DD-r²SCAN predicts that an O-site vacancy in tetragonal HfSiO₄ in I4₁/amd, tetragonal (net spin 0 μB at charge -2 and 1 μB at charge -3) (remark: the spin is unsure; a lower electronic state was found; such values missed their lab check) has an emission linewidth at 0 K for hole capture by the -3 charge state of 0.56 eV.
transition-state theory on optB88-vdW//r²SCAN+rVV10 predicts that the reaction O-[C4H12NSi]* + MoO2Cl2 → O-MoOCl2(O[C4H12NSi])* at a full inhibitor layer of bis(dimethylamino)dimethylsilane (bound by SiMe2(NMe2)2 + H* → SiC4H12N* + C2H7N; 2.3 per nm²), less one molecule per cell, on hydroxylated m-ZrO₂(-111), bridging OH coverage 4.5 nm⁻² (1.33 nm² cell, gas at 10 Pa) (remark: not checked against measurements; with estimated vibrations) has a log10 k_fwd (k_fwd in s⁻¹, adsorbed reactant) at 400 °C of -10.2.